| Formula | Space group | System | Method | Remark | Result |
|---|---|---|---|---|---|
| tetragonal MgAgBi(001) slab | No. 129 | 20.6-Å-thick slab | DFT (LDA) | doubtful | workfunction 3.68 eV |
| tetragonal BaAuNiSn2(100) slab | No. 129 | 4.7-Å-thick slab | DFT-r2SCAN | - | workfunction 2.83 eV |
| monoclinic Pb4O2SBr2(010) slab | No. 12 | 4.1-Å-thick slab | DFT-r2SCAN | - | CBM depth below vacuum 2.69 eV |
| hexagonal ScCoGe | No. 189 | - | MACE-MPA-0 (machine-learned potential) | - | elastic constant C44 87.13 GPa; Poisson's ratio (Hill) 0.297; longitudinal sound speed in the polycrystalline material 5.714 km s⁻¹; isotropic aggregate VS 3.072 km s⁻¹; elastic Debye temperature θD 410.8 K |
| TaNi2P2 | - | (11-20)-oriented film, ~15 Å thick, indexed on the ordered crystal's axes, outermost Ni replaced by Pt | DFT (LDA) | - | workfunction 5.20 eV |
| trigonal K6O2Se(11-20) slab | No. 162 | 10.3-Å-thick slab | DFT (LDA) | - | calculated band gap 0.92 eV |
| tetragonal Mo2CoNi | No. 139 | neutral Co-on-Mo antisite, 32-atom simulation cell, with respect to the elemental phases | DFT-PBEsol | - | E_f 0.42 eV |
| CaAl2Te4 | - | (100)-oriented film, ~12 Å thick, indexed on the ordered crystal's axes | DFT-HSE06 | - | CBM depth below vacuum 3.67 eV |
| monoclinic Ru6Pt | No. 12 | - | DFT-HSE06 | - | calculated band gap 0.00 eV |
| trigonal PdF3(10-10) slab | No. 150 | 10.9-Å-thick slab | DFT-PBEsol | - | γ_surf 0.34 J/m2 |
| irarsite (IrAsS) | No. 198 | - | DFT-PBEsol | - | formation energy per atom -0.66 eV/atom |
| triclinic Hg6As3PCl4 | No. 1 | - | PET-OMat-S (machine-learned potential) | doubtful: it includes the strain energy of another functional's geometry | formation energy per atom -0.36 eV/atom |
| La6PtZn5 | C2/m | - | DFT-r2SCAN | - | unit cell dimension a 5.283 Å; lattice constant b 15.87 Å; unit cell dimension c 7.460 Å |
| orthorhombic Ba2TiS3Se(010) slab | No. 71 | 12.2-Å-thick slab | DFT-HSE06 | - | ionization potential (IP) 4.87 eV |
| tetragonal Sr2Cu4ZnSi3 | No. 115 | - | DFT-HSE06 | - | DOS within ~0.4 eV of EF 0.336 states/eV per atom |
| Pb4SSe3 | C2/m | (010) surface, 8.6 Å film | HISS | - | ionization potential (IP) 5.20 eV |
| orthorhombic TaNb2WS8 | No. 44 | neutral W-on-Nb antisite, supercell of 24 atoms | r2SCAN+D3(BJ) | doubtful: the cells may differ in a second way, such as a distortion that only some of them made, so their differences needn't come from the stated change | DOS within ~0.4 eV of EF 0.458 states/eV per atom |
| orthorhombic Pd5Cu3 | No. 65 | Ag dopant on a Cu site (next to 2 Cu and 10 Pd), 1 out of 12 | DFT-r2SCAN | - | ΔE_sub 0.28 eV |
| orthorhombic CsK5S6 | No. 38 | - | DFT-PBEsol | doubtful | directionally averaged hole effective mass (harmonic mean) 2.776 m_e |
| orthorhombic Ta8In2SnPbC4 | No. 44 | - | SevenNet-l3i5 (machine-learned potential) | - | bulk modulus 158 GPa |
| tetragonal V2S | No. 129 | freestanding sheet, layer count 2 | r2SCAN+D3(BJ) | - | workfunction 4.35 eV |
| tetragonal MgZr2Ir3(101) slab | No. 123 | 12.4-Å-thick slab | DFT-HSE06 | - | calculated band gap 0.00 eV |
| orthorhombic NbMoSi(001) slab | No. 62 | 4.0-Å-thick slab | r2SCAN+rVV10 | - | workfunction 4.43 eV |
| tetragonal Sc2ZrIn(100) slab | No. 139 | 8.8-Å-thick slab | BEEF-vdW | - | DOS within ~0.2 eV of EF 1.788 states/eV per atom |
| triclinic Ag7Al | No. 2 | neutral interstitial B atom, Ag-rich limit, 24-atom supercell | DFT (LDA) | doubtful: it includes the strain energy of another functional's geometry | E_f 1.67 eV |
| monoclinic BaAgAuS2 | No. 12 | Pb dopant on an Au site, 1 out of 6 | DFT-HSE06 | doubtful: it includes the strain energy of another functional's geometry | ΔE_sub 0.48 eV |
| ScMo2Fe9 | R-3m | neutral Sc-on-Mo antisite, 36-atom cell, from the pure elements | SevenNet-l3i5 (machine-learned potential) | - | E_f -0.98 eV |
| Sc2MoO6 | P42/mnm | (001) surface, 9.3 Å film | HISS | - | calculated minimum direct band gap 3.794 eV |
| cubic NaBi2 | No. 227 | K dopant on a Na site, 6.25% K doping | DFT-r2SCAN | doubtful | DOS within ~0.4 eV of EF 0.279 states/eV per atom |
| monoclinic CaBiO2Cl(001) slab | No. 11 | 14.9-Å-thick slab | SCAN+rVV10 | - | CBM depth below vacuum 0.94 eV |
| hexagonal Y6AlTe2(10-10) slab | No. 189 | 21.3-Å-thick slab | DFT (LDA) | - | workfunction 3.32 eV |
| monoclinic Hf2NiGe2(010) slab | No. 12 | 3.9-Å-thick slab | DFT-r2SCAN | - | γ_surf 1.99 J/m2 |